r²SCAN+rVV10 run on bare Si(100), with buckled dimers (p(2×2)), reaction HfCl3* → HfCl2* + Cl* (further dissociation; following HfCl4 → HfCl3* + Cl*; the grafted Hf is bonded to two Si of the surface), 1.18 nm² cell finished: length of the new Cl-Si bond in the product = 2.09 Å
r²SCAN+rVV10 run on α-cristobalite SiO2(101) with 4.9 F per nm², ligand transfer F* + AlCl3 → Cl* + AlFCl2, which hands Cl to a top Si atom (originally bonded to 3 O and 1 F), 1.63 nm² cell finished: length of the new Cl-Si bond in the product = 2.01 Å